## bare cubic TaN(100), distorted, reaction H2 → H* + H* (on the surface's metal atoms), lateral cell area: 1.54 nm²
r2SCAN+rVV10 results
remark: this method missed its lab check on barriers; a structure isn't fully relaxed; the ideal slab's distortion is peculiar to this cell
activation barrier (from the adsorbed state): 0.33 eV
transition-state energy (relative to the separated reactants): 0.13 eV

## the reaction WCl6* + SiCl3* → WCl5* + SiCl4* on Si-terminated tetragonal WSi2(112)
rev-vdW-DF2 results
remark: this method puts whole depositions too far uphill
reaction energy (each species adsorbed separately): -0.08 eV

## diamond (C), arsenic at a substitutional site, q = +1, n_def = 1 × 10²⁰ cm⁻³, no scattering by free carriers
r2SCAN + T-matrix and Boltzmann transport results
remark: this method missed its lab check on dopants that give free carriers
lattice thermal conductivity at 300 K (free paths limited by boundaries to 20 nm): 63.3 W/(m K)
lattice thermal conductivity at 300 K (free paths limited by boundaries to 100 nm): 171 W/(m K)
lattice thermal conductivity at 300 K (free paths limited by boundaries to 1000 nm): 326 W/(m K)

## amorphous HfO2 with 6.7 OH per nm², Hf atom (bonded to 4 N, and to O of the surface) of intact adsorbed Hf(NMe2)4, coverage 0.84 per nm²
r2SCAN on r2SCAN+rVV10 geometries results
remark: one small patch, and a learned potential made the glass; at best metastable, as a reacted form is lower; a bond of the surface opens
Bader charge of Hf (ground state): 2.41 e
Bader charge of Hf (with the core hole, counting its charge): 2.43 e
adsorbate's gain of Bader electrons with the core hole (which overstates the charge transfer): 0.18

## wurtzite BeO (space group P6_3mc), fluorine at the oxygen position, charge state +1
PBEsol (partly with r2SCAN force constants) + T-matrix results
remark: not checked against measurements; the defect's scattering is probably a little low; a weak resonance can come from the cell's size
resonant phonon-scattering frequency: 7.3 THz

## RuF4 adsorbed on the Al-terminated RuAl(100) surface pre-covered by 7.4 C nm⁻², simulation cell of 1.07 nm² in the surface plane
optB88-vdW//rev-vdW-DF2 results
remark: the same calculation in rev-vdW-DF2 missed its lab check on clean surfaces; the surface itself rearranges; the layer rearranges into a lower form than its reference; the layer has a lower arrangement that the search missed; the search may have missed a lower arrangement of the layer
adsorption energy (negative if bound): -7.18 eV
change in adsorption energy from the clean surface (positive if weaker): 1.45 eV

## near-interface N dangling bond with two Si back bonds for Si3N4 on polar-oriented GaN, 5.5 Å into the amorphous Si3N4 from interface 1, the Ga face, (0001), of GaN against Si3N4, total charge 0, reaction: N• + H2 → N-H + H
RPBE results
remark: one path at one site in one model; the released atom ends up bonded, not free; the start is hardly a minimum; not checked against measurements
forward barrier: 0.00 eV
reaction energy (final less initial state): -1.02 eV

## oxygen interstitial (O_i) in amorphous In-Zn oxide with In:Zn = 5:1, at a site where it rests at charge 0 as a peroxide ion, with O bonded to In at 2.31 Å, In at 2.36 Å, In at 2.42 Å, and O bonded to Zn at 2.06 Å, In at 2.20 Å, In at 2.39 Å
HSE06 (relaxed in HSE06) results
remark: a learned potential made the glass; not checked against measurements, and a related check on crystals missed; one site in one model; a lower form of another sort isn't counted
transition level below conduction band (0/-1): -0.30 eV
transition level below conduction band (-1/-2): 1.00 eV
transition level above valence band (0/-1): 2.42 eV
transition level above valence band (-1/-2): 1.12 eV

## PdSi (space group Pnma), silicon self-interstitial, most stable open-site configuration found, dumbbells excluded
PBEsol + dilute-defect thermodynamics results
remark: not checked against measurements
effective (Arrhenius) formation energy at 300 °C (stoichiometric crystal): 3.24 eV
effective (Arrhenius) formation energy at 300 °C (0.2 at.% excess Pd): 4.05 eV
effective (Arrhenius) formation energy at 300 °C (0.2 at.% excess Si): 2.41 eV

## wurtzite-structure GaN with 50% of its cation sites occupied by Sc, σ = 0, monodomain, single SQS configuration, Ga24Sc24N48
PBEsol results
remark: not checked against measurements
elastic constant C11: 255 GPa
elastic constant C12: 146 GPa
elastic constant C13: 126 GPa
elastic constant C33: 140 GPa
elastic constant C44: 78 GPa

## breakdown of CHCNC already adsorbed on Al/Ir-terminated IrAl(110) into CHC* and CN*
r2SCAN+rVV10//rev-vdW-DF2 results
remark: the same calculation in rev-vdW-DF2 missed its lab check
activation barrier from the adsorbed reactant: 0.29 eV

## electron-induced loss of a singly charged hydrogen cation from gas-phase CF3CHF leaving neutral CF3CF and 2 free electrons, parent molecule: 1,2,2,2-tetrafluoroethyl radical
B2GP-PLYP-D3(BJ)//ωB97X-D3(BJ) results
remark: not checked against measurements
thermochemical threshold energy at 0 K: 17.75 eV